First-principles data

r²SCAN+rVV10 with HSE06 band edges run on zinc(0001)/1L-Bi2Se3 contact (remark: this method failed a lab check: a barrier's change between two contacts, against spectra) finished: electron Schottky barrier = -0.84 eV
HSE06 run on I-Cu2WS4, Mg(Cu) finished: (1−/0) charge transition level above the VBM = 2.17 eV, (1−/0) charge transition level below the CBM = 0.16 eV
r²SCAN run on LaCeCu2O2S2 [P4mm, No. 99] finished: Vzz(La) = 5.03 ×10²¹ V/m², asymmetry parameter of the electric field gradient at La = 0.14, magnitude of the La quadrupole coupling constant = 25.0 MHz, highest NQR transition frequency for La = 5.35 MHz, Vzz(Cu) = 0.81 ×10²¹ V/m², asymmetry parameter of the electric field gradient at Cu = 0.58
r²SCAN run on strontium gold silicide SrAu6Si [R-3m, No. 166] finished: Vzz(Au) = -15.8 ×10²¹ V/m², asymmetry parameter of the electric field gradient at Au = 0.23
r²SCAN+U+rVV10 run on LiPbCu2Cl6 [C2] finished: distance to the convex hull = 89 meV/atom, volumetric mass density = 3.92 g cm⁻³, E_form (SOC) = -1.085 eV per atom
HSE06 with spin–orbit coupling run on GaP0.6875Sb0.3125/GaAs on GaAs(001) (remark: the electron barrier from the first layer into the second and hole barrier from the first layer into the second missed their lab checks) finished: CBM of GaAs relative to GaP0.6875Sb0.3125 = -0.371 eV
r²SCAN+rVV10 with HSE06 band edges run on Pm-3m PrHg(100) on Pnma BiCuS2(001) (remark: this method failed a lab check: a barrier's change between two metals on one substrate; 4f levels left out) finished: electron Schottky barrier = 0.03 eV
r²SCAN+rVV10 run on intermetallic BaSr3Ir [Cmc21, No. 36], 193Ir Mössbauer resonance finished: δ(Ir) relative to metallic Ir = 2.96 mm/s, Ir quadrupole splitting = 1.88 mm/s, Vzz(Ir) = 12.1 ×10²¹ V/m², asymmetry parameter of the electric field gradient at Ir = 0.20
r²SCAN+U run on CoP2O7 [P21, No. 4] finished: hole effective mass along a = 6.6 m₀, mh* along b = 22 m₀
r²SCAN with HSE06 band edges run on barium scandium aluminum oxide Ba6Sc2Al4O15 [P2/c, No. 13], Sc(Al), at (x, y, z) = (0.25, 0.25, 0.05), Wyckoff 4g (remark: further charges may be stable) finished: (2−/1−) charge transition level below the CBM = 0.14 eV
r²SCAN with HSE06 band edges run on La2O2(SO4) [C2/c, No. 15], O(i), at the chemical potential limit most favorable to the defect finished: ΔEf(q = +2) with the Fermi energy at the VBM = -0.10 eV
r²SCAN with spin–orbit coupling run on aluminum chromium sulfide AlCrS3 [Cmc21, No. 36] finished: orbital contribution to the Cr magnetic moment with spins oriented along the a axis = -0.016 μ_B, Cr orbital magnetic moment (spin quantization axis along b) = -0.016 μ_B
HSE06 run on K3BaAc2O6 [C2/m] finished: calculated bandgap = 0.3 eV
r²SCAN run on intermetallic SrMg22Ga6 [Fm-3m, No. 225] finished: electron population outside the atomic regions per formula unit = 1.97
r²SCAN run on Ru3IrO8 [Immm], 193Ir Mössbauer spectrum finished: Ir quadrupole splitting = -3.44 mm/s, Vzz(Ir) = -19.9 ×10²¹ V/m², asymmetry parameter of the electric field gradient at Ir = 0.87
HSE06 run on rhombohedral LaAlO3 [R-3c], N on O's site next to Sr on La's site (remark: the host may rearrange around N_O–Sr_La(+1)) finished: metastable (0/1+) charge transition level above the VBM = 1.58 eV, metastable (0/1+) charge transition level below the CBM = 3.88 eV
r²SCAN run on intermetallic Zr8Co3Au [C222, No. 21], 197Au Mössbauer resonance finished: Au quadrupole splitting = 0.98 mm/s, Vzz(Au) = 8.02 ×10²¹ V/m², asymmetry parameter of the electric field gradient at Au = 0.98
r²SCAN run on intermetallic PdPtCuAu [P4mm, No. 99] finished: Vzz(Au) = 3.87 ×10²¹ V/m², asymmetry parameter of the electric field gradient at Au = 0.00
r²SCAN+rVV10 run on rhombohedral manganese titanate (0001)/monoclinic zinc metasilicate (100) finished: work of separation (WoS) = 1.55 J/m^2, interface dipole (ID) = -0.11 eV
DD-RSH-CAM run on ordered AlSb0.125As0.875 [F-43m, No. 216], Sb(Al), 16e Wyckoff site, (x, y, z) = (0.62, 0.62, 0.62) (remark: further charges may be stable) finished: (1+/2+) charge transition level above the VBM = 0.71 eV, (1+/2+) charge transition level below the CBM = 1.10 eV, (0/1+) charge transition level above the VBM = 1.14 eV, (0/1+) charge transition level below the CBM = 0.67 eV
r²SCAN with HSE06 band edges run on 6H-perovskite Ba3MgSb2O9, Ni(Mg) finished: (2−/0) charge transition level above the VBM = 4.42 eV, (2−/0) charge transition level below the CBM = 0.40 eV
r²SCAN with spin–orbit coupling run on chromium vanadium sulfide CrVS3 [R-3, No. 148] finished: MAE per unit volume = 0.053 MJ/m³, magnetocrystalline energy = 0.014 meV per magnetic atom
r²SCAN+rVV10 with HSE06 band edges run on tetragonal PZT 50/50 (100) [perovskite (110)]/cubic cesium lead fluoride (110) finished: CBM of Pb2ZrTiO6 relative to CsPbF3 = 0.14 eV
r²SCAN with spin–orbit coupling run on LiGaW2O8 [P2/c], holes (remark: The holes are so heavy that they may hop rather than move in bands, which the calculation assumes) finished: peak thermoelectric power factor per relaxation time at 600 K = 22 ×10¹⁰ W/(m K² s), peak thermoelectric power factor per relaxation time at 900 K = 21 ×10¹⁰ W/(m K² s)